{"compound": "HfTiSiGe", "space_group": "Pmmm", "method": "PBE", "remark": "doubtful", "average electron speed at the Fermi level [10⁵ m/s]": 3.756}
{"compound": "CdSnS2", "space_group": "P4mm", "method": "LDA", "average electron speed at the Fermi level [10⁵ m/s]": 4.657}
{"compound": "NaTl-type LiGa", "system": "same cell size and shape as LiAl", "method": "PBEsol", "average electron speed at the Fermi level [10⁵ m/s]": 6.383, "intraband plasma frequency ωp (isotropic average) [eV]": 3.425, "direction-averaged ρλ [10⁻¹⁶ Ω m²]": 33.08}
{"compound": "IrAg3", "space_group": "Pmm2", "system": "same cell size and shape as CoAg3", "method": "PBEsol", "remark": "doubtful", "average electron speed at the Fermi level [10⁵ m/s]": 3.819}
{"compound": "AgCuAuSn", "space_group": "F-43m", "method": "PBEsol", "average electron speed at the Fermi level [10⁵ m/s]": 11.03}
{"compound": "YIn3", "space_group": "Pm-3m", "system": "on the lattice of YTl3", "method": "LDA", "remark": "doubtful", "average electron speed at the Fermi level [10⁵ m/s]": 6.638}
{"compound": "BiAlPAs", "space_group": "Pmm2", "method": "PBE", "average electron speed at the Fermi level [10⁵ m/s]": 5.353}
{"compound": "PdTeSe", "space_group": "P3m1", "system": "ε_biax = +3% in the (0001) plane", "method": "PBE", "remark": "doubtful", "average electron speed at the Fermi level [10⁵ m/s]": 5.735}
{"compound": "PdAu", "space_group": "R-3m", "system": "+1% equibiaxial strain in (0001), other strain components zero", "method": "PBE", "average electron speed at the Fermi level [10⁵ m/s]": 4.964}
{"compound": "gamma-TiH", "space_group": "P42/mmc", "system": "-2.4% biaxial strain in the (001) plane", "method": "PBEsol", "average electron speed at the Fermi level [10⁵ m/s]": 2.541, "avg. in-plane stress (+ = tension) [GPa]": -5.222}
{"compound": "Sb", "space_group": "Pm-3m", "method": "r²SCAN", "average electron speed at the Fermi level [10⁵ m/s]": 16.61}
{"compound": "SnAsGe2", "space_group": "Pmm2", "method": "PBEsol", "average electron speed at the Fermi level [10⁵ m/s]": 9.606}
{"compound": "HfWSbP", "space_group": "Imm2", "system": "+2.4% biaxial strain in the (001) plane", "method": "r²SCAN", "remark": "doubtful", "average electron speed at the Fermi level [10⁵ m/s]": 3.653}
{"compound": "GaBSb2", "space_group": "C2/m", "method": "LDA", "remark": "doubtful", "average electron speed at the Fermi level [10⁵ m/s]": 10.33}
{"compound": "full-Heusler FeCo2In", "method": "PBE", "average electron speed at the Fermi level [10⁵ m/s]": 5.805, "max. atomic spin moment ms [Bohr magnetons]": 2.821}
{"compound": "NiMo2", "space_group": "I4/mmm", "system": "same cell size and shape as TiMo2", "method": "PBEsol", "remark": "doubtful", "average electron speed at the Fermi level [10⁵ m/s]": 1.924}
{"compound": "AsAlNSb", "space_group": "P3m1", "system": "on the lattice of InAlNSb", "method": "r²SCAN", "remark": "doubtful", "average electron speed at the Fermi level [10⁵ m/s]": 7.463}
{"compound": "B2 CoAl", "space_group": "Pm-3m", "method": "LDA", "remark": "doubtful", "average electron speed at the Fermi level [10⁵ m/s]": 3.070}
{"compound": "β1-Ni3Si", "method": "LDA", "average electron speed at the Fermi level [10⁵ m/s]": 1.641}
{"compound": "HfZrN2", "space_group": "P-6m2", "system": "+2.25% biaxial strain in the (10-10) plane, other dimensions held", "method": "vdW-DF-C09", "remark": "doubtful", "average electron speed at the Fermi level [10⁵ m/s]": 4.679}
{"compound": "InGaNSb", "space_group": "R3m", "system": "+2.4% biaxial strain in the (0001) plane", "method": "PBEsol", "remark": "doubtful", "average electron speed at the Fermi level [10⁵ m/s]": 4.064, "E(ε) − E(0) [meV/atom]": 9.195}
{"compound": "Mo2CoAl", "space_group": "F-43m", "method": "PBE", "average electron speed at the Fermi level [10⁵ m/s]": 2.106}
{"compound": "In3Ga", "space_group": "Cmmm", "system": "at 3 GPa", "method": "PBE", "remark": "doubtful", "average electron speed at the Fermi level [10⁵ m/s]": 10.62}
{"compound": "AuTlSeTe", "space_group": "P3m1", "system": "external pressure of 2 GPa", "method": "WC", "average electron speed at the Fermi level [10⁵ m/s]": 2.964}
{"compound": "InGaSeTe", "space_group": "P4mm", "method": "optB86b-vdW", "average electron speed at the Fermi level [10⁵ m/s]": 7.970}
{"compound": "NiCu2", "space_group": "I4/mmm", "method": "WC", "average electron speed at the Fermi level [10⁵ m/s]": 4.664}
{"compound": "Pt3Ag", "space_group": "Pm-3m", "method": "BLYP", "average electron speed at the Fermi level [10⁵ m/s]": 3.841}
{"compound": "FeCoAl2", "space_group": "Fm-3m", "method": "PBE", "average electron speed at the Fermi level [10⁵ m/s]": 3.140, "G_VRH [GPa]": 119.2, "Hill-averaged Young's modulus [GPa]": 293.1, "elastic stiffness c11 [GPa]": 303.1, "elastic stiffness c12 [GPa]": 118.9, "elastic stiffness c44 [GPa]": 141.7}
{"compound": "simple cubic Bi", "space_group": "Pm-3m", "method": "r2SCAN+rVV10", "remark": "doubtful", "average electron speed at the Fermi level [10⁵ m/s]": 17.32}
{"compound": "RuPtPdNi", "space_group": "Pmmm", "system": "+4.5% [001]/[010] shear strain", "method": "PBEsol", "remark": "doubtful", "average electron speed at the Fermi level [10⁵ m/s]": 2.945}
{"compound": "AgCuSn2", "space_group": "P3m1", "method": "LDA", "remark": "doubtful", "average electron speed at the Fermi level [10⁵ m/s]": 9.112}
{"compound": "CdSe", "space_group": "Fm-3m", "method": "PBE+D3", "average electron speed at the Fermi level [10⁵ m/s]": 4.241}